* TiH4 [C2/c, monoclinic], at 2 GPa: DFT-LDA calculated band gap 0.00 eV
* RuCo5 [P-62m, hexagonal]: r²SCAN+rVV10 density of states within about 0.2 eV of the Fermi energy 0.928 states/eV per atom, spin polarization near EF -45.02 %, largest local spin magnetic moment μ_spin 1.930 μ_B
* Ni2Al3 [I4/mmm, tetragonal], +2.4% uniaxial strain along [100]: PET-OMat-S (machine-learned potential) mean atomic volume 12.8 A^3/atom
* Fe4PtPd [F-43m, cubic]: DFT (PBEsol) polycrystalline longitudinal elastic wave velocity vl 5.403 km/s, transverse sound velocity vt of the polycrystalline aggregate 2.899 km/s, Debye temperature (elastic) 417.9 K
* CdTeSe2 [C2/m, monoclinic]: vdW-DF3-opt2 density of states within about 0.2 eV of the Fermi energy 0.154 states/eV per atom
* V3B4 [Immm, orthorhombic], at 2 GPa: DFT (r2SCAN) maximum first-shell B–neighbour separation r_max 1.752 Å, volumetric change -0.680 %
* CsIBr2 [P63/mmc]: DFT (PBEsol) second-order elastic constant C44 -0.37 GPa
* TiPt3Li2 [Cmmm, orthorhombic], on the lattice of TiPt3Au2: DFT-LDA density of states within about 0.2 eV of the Fermi energy 0.444 states/eV per atom
* GaAl2B2Sb5 [R3m, rhombohedral], at 2 GPa: DFT (r2SCAN) mean atomic volume 24.1 A^3/atom
* La2Pt2In [P4/mbm, tetragonal]: DFT (PBEsol) mean atomic volume 23.9 A^3/atom
* Ca2Au2Cd3 [C2/m, monoclinic]: PET-MAD-S 1.6 (machine-learned potential) E_f -0.56 eV per atom
* Ta2Mo5 [C2/m, monoclinic]: optB88-vdW density of states within about 0.2 eV of the Fermi energy 0.502 states/eV per atom
* HfZrO4 [I41/a]: PBE0@PBE calculated band gap 7.01 eV
* HfVS4 [C2/m]: TM magnetic moment 0.17 Bohr magnetons per atom
* HgGa4As4S [R3m, rhombohedral], +2.4% biaxial strain in the (10-10) plane: DFT (PBEsol) E_strain 10.53 meV/atom, mean in-plane stress (negative in compression) 3.039 GPa
* PbCdSnSe3 [P3m1, trigonal]: hybrid DFT (HSE06) average electron effective mass 0.22 mₑ
* La4ScSbSe2 [P2/m, monoclinic]: DFT (PBEsol) mean distance d_avg of the 6 nearest atoms from the Sc site 3.310 Å
* Pb3Ge2Sn [I-4m2, tetragonal]: DFT (r2SCAN) (remark: doubtful: two programs disagree under PBEsol) lattice parameter c 19.91 Å
* Pb2CdBr6 [P-31m, trigonal]: rev-vdW-DF2 average electron effective mass 0.48 mₑ
* BaWAs3 [C2/m, monoclinic]: DFT (PBEsol) density of states within about 0.2 eV of the Fermi energy 0.425 states/eV per atom
* YCr2AlO6 [R3]: DFT (r2SCAN) E_f -2.93 eV per atom
* Ta3Co2Cu [P4/mmm, tetragonal]: MACE-MPA-0 (machine-learned potential) min. optical phonon freq. at Γ (imag. as negative) 62.48 cm-1
* Cu2GeSn3O6 [Cm]: MACE-MPA-0 (machine-learned potential) mean atomic volume 16.5 A^3/atom
* MgNi2O4 [I4_1/a, tetragonal], spins ferromagnetic: HSEsol largest local spin magnetic moment μ_spin 0.849 μ_B